Computed values

Formula, Space group, Functional, Magnetic moment per atom [Bohr magnetons per atom]
CuO, P42/mmc, r2SCAN+U+rVV10, 0.00